First-principles data

Within r2SCAN+rVV10, a freestanding ZrO2 membrane with (100) faces and 8 cation layers, derived from the tetragonal P42/nmc polymorph (indexed on a 3.6 × 3.6 × 5.2 Å cell, at -3% biaxial strain, bare) (remark: this method missed its lab check; the film left that phase as it relaxed, and what it became depends on the search) is found to have a change from the bulk in the spacing between cation layers 1 and 2 (counted from the surface, mean of both faces) of -9.4 %, a change from the bulk in the spacing between cation layers 2 and 3 (counted from the surface, mean of both faces) of 9.8 %, a change from the bulk in the spacing between cation layers 3 and 4 (counted from the surface, mean of both faces) of 9.3 % and a change from the bulk in the spacing between cation layers 4 and 5 (counted from the surface, mean of both faces) of 6.1 %.
Cu-decorated (21-31) twin boundary in hcp Ru (most stable site, one solute atom per 0.93 nm²) was studied in r2SCAN meta-GGA, where its shortest Cu-Ru distance from the solute equals 2.40 Å, its Bader charge of the Cu solute equals 0.02 e and its Voronoi volume of the Cu solute equals 13.9 Å³.
CH3CHC(O)CHCHCCH(ads) on Mo(110) was studied in RPBE//rev-vdW-DF2 (remark: the same calculation in rev-vdW-DF2 missed its lab check), where its formation energy (against CH4(g), H2O(g) and H2(g)) equals 7.18 eV.
Within r2SCAN+rVV10 on r2SCAN geometries, amorphous SiOₓ (x = 1.75) containing one interstitial Zn atom (charge +2, Fermi level at mid-gap, mean over cells' lowest sites) (remark: not checked against measurements; the glass is a bond-switching model) is found to have a solution energy (against bulk Zn) of 4.07 eV and a solution energy (against a free Zn atom) of 2.38 eV.
Within scalar-relativistic CCSD(T), an isolated pair of neutral Mg and Te atoms (lowest electronic state found, relative to the separate atoms) (remark: not checked against measurements) is found to have an interaction energy (1.2 Å apart) of 46.63 eV, an interaction energy (1.3 Å apart) of 31.97 eV, an interaction energy (1.4 Å apart) of 22.06 eV, an interaction energy (1.5 Å apart) of 15.09 eV, an interaction energy (1.6 Å apart) of 10.04 eV and an interaction energy (1.8 Å apart) of 3.689 eV.
Within ωB97M-V//ωB97X-D3(BJ), the breakup of the free negative ion AsF2Cl⁻ into AsFCl and F⁻ fragments (remark: not checked against measurements) is found to have a dissociation energy at 0 K of 2.64 eV.
heavily tellurium-doped 3C-SiC (F-43m, doping concentration 1.5×10²¹ cm⁻³, 3.12% C-site substitution) (periodic array of neutral dopants, at the undoped r2SCAN lattice, no spin-orbit coupling) was studied in LAK on r2SCAN geometries (remark: the same calculation in HSE06 missed its lab check), where its optical effective mass (undoped host with as many electrons in rigid bands) equals 0.419 m_e and its unscreened plasma energy (undoped host with as many electrons in rigid bands) equals 3.15 eV.
Within harmonic transition-state theory on r2SCAN+rVV10//rev-vdW-DF2, the reaction Ir(Cp)* → Ir* + (Cp)* on Ir(111) precovered with 5.8 O per nm² (1.03 nm² cell) (remark: the same calculation in rev-vdW-DF2 missed its lab check on clean surfaces' barriers; DFT didn't follow the whole path) is found to have a log10 of the forward rate constant in s⁻¹ (200 °C) of -13.7, a log10 of the forward rate constant in s⁻¹ (300 °C) of -9.5, a log10 of the forward rate constant in s⁻¹ (400 °C) of -6.5 and a log10 of the backward rate constant in s⁻¹ (300 °C, per site at unit coverages) of -3.4.